Computed values

The etch step *AlCl + *Cl → AlCl2(g) (the Al is an adatom, and takes Cl from the terrace) on (110) RuAl with 4.0 Cl nm⁻² on its terrace (surface unit cell of 1.00 nm²) was studied in r²SCAN+rVV10 (remark: r2SCAN+rVV10's magnetism here may be an artefact), where its interatomic Al-Cl distance in the activated complex (bond made by the reaction) equals 2.54 Å, its Al-Cl separation at the saddle point (bond broken in the reaction) equals 2.76 Å, its Ru-Cl separation at the saddle point (bond broken in the reaction) equals 3.14 Å and its lower bound on the magnitude of the transition-state imaginary frequency equals 109 cm^-1.
The etch step *AlCl + *Cl → AlCl2(g) (the Al is an adatom, and takes Cl from the terrace) on NiAl(110) with 4.3 Cl per nm² on its terrace (0.92 nm² cell) was studied in r²SCAN+rVV10, where its interatomic Al-Cl distance in the activated complex (bond made by the reaction) equals 2.92 Å, its Ni–Cl distance at the saddle point, shorter of two bonds broken by the reaction equals 2.60 Å, its Ni–Cl distance at the saddle point, longer of two bonds broken by the reaction equals 4.32 Å and its lower bound on the magnitude of the transition-state imaginary frequency equals 100 cm^-1.